{"compound": "Sn2PbGeSeTe3", "space_group": "Pm", "method": "PBE0", "remark": "doubtful: it includes the strain energy of another functional's geometry", "energy of mixing from Sn2Ge2SeTe3 and Sn2Pb2SeTe3 in the R3m structure [meV/atom]": -1.722}
{"compound": "Sn4Pb3GeSe2Te6", "space_group": "Pm", "method": "HSE06", "remark": "doubtful: it includes the strain energy of another functional's geometry", "energy of mixing from Sn2Ge2SeTe3 and Sn2Pb2SeTe3 in the R3m structure [meV/atom]": 1.824}